First-principles data

formula & space group & case & functional & result \\
\hline
gamma-indium(II) selenide & - & Pd$_{In}$ defect (site 2 of 2), site fraction 1/14 & DFT (LDA) & cell spin magnetic moment 0.954 μB; largest atomic spin magnetic moment 0.292 μB \\
monoclinic Zn$_2$CdBeS$_4$ & Cm, no. 8 & V$_{S}^{×}$ defect (site 5 of 8), supercell of 32 atoms & DFT-r2SCAN & mean outward NN displacement Δr around the defect -0.260 angstrom; greatest distance moved by any host atom 0.762 angstrom \\